Simulation summary

## InGaZnO₄ in the amorphous phase, In atom (bonded to 5 O at 2.07 to 2.22 Å), defect-free, quenched sample 4
LAK on r2SCAN geometries results
remark: such values missed their lab check, which had only other elements; a learned potential made the glass; the sign means little, as η is near 1
¹¹⁵In nuclear quadrupole coupling constant (C_Q): 247 MHz